First-principles data

At the r2SCAN meta-GGA level, BaSrCa4O6 [No. 12] shows a mean interatomic distance between strontium and its 6 nearest neighbouring atoms of 2.569 Å and a mean interatomic distance between barium and its 6 nearest neighbouring atoms of 2.644 Å.
According to r2SCAN+D3(BJ), V5Ga3 [I-4m2] has an average DOS within approximately ±0.4 eV of the Fermi level of 0.648 states/eV per atom.
According to HSE06 hybrid DFT, Rb2VCl4Br2(100) [No. 139] (10.6-Å-thick slab) has a calculated band gap of 2.04 eV.
At the DFT-LDA level, InAl2P2As(10-10) [No. 186] (10.4-Å-thick slab) shows an electron affinity (EA) of 4.21 eV.
According to GGA-PBEsol, the (010) surface of BaPd5Ga2 [Immm] (10.6 Å film) (remark: doubtful) has an average DOS within approximately ±0.2 eV of the Fermi level of 0.345 states/eV per atom.
According to GGA-PBEsol, Ta3Pt [Pm-3n] has a formation energy from the elements of -0.42 eV per atom.
According to MACE-MPA-0+D3(BJ) (machine-learned potential), neutral interstitial O (O_i) in Ba2TiSe4 [No. 11] (relative to the pure elements, supercell of 28 atoms) has an E_f of -2.00 eV.
At the rSCAN level, Zr3Pd4P2As2 [No. 121] (remark: doubtful: it includes the strain energy of another functional's geometry) shows a formation energy from the elements of -0.81 eV per atom.
According to optB88-vdW, a free-standing 2D crystal of Ag2HfCl6 [No. 162] (4-layer) (remark: doubtful: the cell may not be fully relaxed) has an ionization energy of 7.19 eV.
At the r2SCAN+rVV10+SOC level, SnAsTe3 [No. 160] (remark: doubtful: it includes the strain energy of another functional's geometry) shows a formation energy from the elements of -0.09 eV per atom.
According to r2SCAN+rVV10, Co3Cu(11-20) [No. 166] (3.7-Å-thick slab) (remark: doubtful: it includes the strain energy of another functional's geometry) has a surface energy γ of 2.68 J/m2.
At the HSE06 hybrid DFT level, Ga5AlN3As3(10-10) [No. 157] (5.3-Å-thick slab) shows a calculated band gap of 1.48 eV.